Simulation summary

N diffusion along the Σ11 (332)[1-10] symmetric tilt grain boundary in bcc Mo
functional: RPBE
remark: the same calculation in r2SCAN missed its lab check
segregation energy, E_seg, with respect to the most stable bulk site in Mo (negative for attraction): -2.11 eV